bare W(110), reaction C6H6N* + H2 → aniline + H* at a full inhibitor layer of aniline (bound by aniline → C6H6N* + ½ H2; 2.7 per nm²), 1.48 nm² cell; RPBE//r2SCAN+rVV10 (remark: r2SCAN+rVV10 missed its lab check on layers' densities and losses); energy barrier with respect to the adsorbed state: 0.96 eV; transition-state energy referenced to the reactants at infinite separation: 0.99 eV; maximum barrier from a local minimum on the reaction path: 1.93 eV; reaction energy to the adsorbed products, relative to the separated reactants: -0.01 eV; energy of the separated products relative to the separated reactants: -0.16 eV; ΔE_des (gaseous product): -0.15 eV
bare TiN(100) slab, reaction [C8H17O3P]H* + MoO2Cl2 → [C8H17O3P]MoOCl2(OH)* at a full inhibitor layer of octylphosphonic acid (bound by OctPO3H2 → PC8H18O3* + ½ H2; 5.0 per nm²), 1.78 nm² surface unit cell, gas-phase pressure of 10 Pa; transition-state theory on rev-vdW-DF2//r2SCAN+rVV10 (remark: not checked against measurements; from a constrained structure, not a true saddle; the product can fall back, so it assumes a further step that takes 1 s; the top may be a constrained point on the way into the layer; the top may be too high; with estimated vibrations); log10 of the net turnover frequency in s⁻¹ at 250 °C, neglecting competing reactions: -4.8; log10 of the net turnover frequency in s⁻¹ at 400 °C, neglecting competing reactions: -6.7; log10 of the net turnover frequency in s⁻¹ at 550 °C, neglecting competing reactions: -8.0
Mo(110) surface covered by half a monolayer of oxygen on triply coordinated sites in a (2×1) pattern, reaction Ru(EtCp)2 → C14H17Ru* + H* (by C-H scission, with the H going to the surface's O; Ru(EtCp)2 = bis(ethylcyclopentadienyl)ruthenium), cell footprint 1.12 nm²; r2SCAN+rVV10; newly formed H-O bond length in the product: 1.01 Å
a-HfO2 with a surface OH coverage of 6.7 per nm², acetone adsorbed, cell footprint 1.19 nm²; ωB97M-V//r2SCAN+rVV10 (remark: not checked against measurements; one patch of a glass that a learned potential made); energy of molecular adsorption, with negative values meaning bound: -1.11 eV
bare Cu(111) surface, reaction [C3H7O]* + Hf(NMe2)4 → NMe2* + [C3H7O]Hf(NMe2)3 (Hf(NMe2)4 = tetrakis(dimethylamido)hafnium) at a full inhibitor layer of isopropanol (bound by iPrOH → C3H7O* + ½ H2; 3.4 per nm²), cell footprint 1.48 nm²; optB88-vdW//r2SCAN+rVV10 (remark: not checked against measurements; from a constrained structure, not a true saddle); transition-state energy referenced to the reactants at infinite separation: -0.08 eV; energy barrier with respect to the adsorbed state: 0.75 eV
β-Si3N4(0001) with 6.0 Si-H and 6.0 NH per nm², reaction Si-H* + MoCl5 → Si-Cl* + MoHCl4, 1.50 nm² cell; r2SCAN+rVV10 (remark: this method missed its lab check on barriers; includes a rearrangement of the surface; the adsorbed molecule has a nearly broken bond); energy barrier with respect to the adsorbed state: 1.35 eV
methylated amorphous SiO2 (a model of SiOCH), with 2.8 Si-CH3 and 1.4 OH per nm², reaction O-[C3H9Si]* + SiH(NMe2)3 → O-SiH(NMe2)2* + [C3H9Si]NMe2 (SiH(NMe2)3 = tris(dimethylamino)silane) at a full inhibitor layer of (dimethylamino)trimethylsilane (bound by SiMe3(NMe2) + H* → SiC3H9* + C2H7N; 0.7 per nm²), 1.45 nm² cell; HSE06-D3(BJ)//r2SCAN+rVV10 (remark: not checked against measurements; from a constrained structure, not a true saddle; one patch of a glass that a learned potential made; the slab may have a lower form); transition-state energy referenced to the reactants at infinite separation: 1.19 eV; energy barrier with respect to the adsorbed state: 2.03 eV
monoclinic ZrO2(-111), hydroxylated (4.5 bridging OH per nm²), reaction O-H* + Mo(cht)(CO)3 → O-Mo(CO)3(cht·H)* (Mo(cht)(CO)3 = tricarbonyl(cycloheptatriene)molybdenum), cell footprint 1.33 nm²; optB88-vdW//r2SCAN+rVV10 (remark: not checked against measurements); reaction energy to the adsorbed products, relative to the separated reactants: -0.82 eV
wurtzite-structure (B4) CoO(0001) with 5.7 bridging OH per nm², standing in for the native oxide of cobalt, (1,3-cyclohexadiene)(p-cymene)ruthenium adsorbed, 1.40 nm² surface unit cell, gas-phase pressure of 10 Pa; transition-state theory on HSE06-D3(BJ)//r2SCAN+rVV10 (remark: not checked against measurements); common logarithm of the fraction of sites occupied by the intact molecule at equilibrium at 250 °C, disregarding reactions: -3.8
a-Al2O3 with a surface OH coverage of 7.2 per nm², reaction O-H* + MoO2Cl2 → O-MoO2Cl* + HCl at a full inhibitor layer of trimethoxy(phenyl)silane (bound by SiPh(OMe)3 + H* → SiC8H11O2* + CH4O; 1.8 per nm²), less one molecule per cell,, cell footprint 1.11 nm²; r2SCAN+rVV10 (remark: one patch of a glass that a learned potential made; the slab has a lower form); d(H–Cl) of the reacting pair at the TS: 1.52 Å; d(Mo–O) of the reacting pair at the TS: 1.93 Å; d(O–H) of the reacting pair at the TS: 1.24 Å; d(Mo–Cl) of the reacting pair at the TS: 3.01 Å
bare Ru(0001) surface, reaction Ru(tmm)(CO)3 → Ru(tmm)(CO)2* + CO* (Ru(tmm)(CO)3 = tricarbonyl(trimethylenemethane)ruthenium) at a full inhibitor layer of 1-hexene (bound by BuCHCH2 → C6H11* + ½ H2; 4.4 per nm²), cell footprint 1.57 nm²; r2SCAN+rVV10 (remark: not checked against measurements; an unconfirmed saddle; the inhibitors move aside, over an unknown barrier; the top may be a constrained point on the way into the layer); transition-state energy referenced to the reactants at infinite separation: -0.01 eV; energy barrier with respect to the adsorbed state: 0.55 eV; ΔETS = ETS(with inhibitor) − ETS(without inhibitor), best site on each surface: 3.93 eV
disordered RuO2 layer on Ru(0001), with 3.8 OH per nm² (a model of ruthenium's native oxide), reaction O-H* + Hf(NEtMe)4 → O-Hf(NEtMe)3* + HNEtMe (Hf(NEtMe)4 = tetrakis(ethylmethylamido)hafnium), cell footprint 1.57 nm²; r2SCAN+rVV10 (remark: not checked against measurements; one patch of a glass that a learned potential made); energy of the separated products relative to the separated reactants: -1.68 eV; energy of the separated products relative to the separated reactants, with surface annealing: -2.19 eV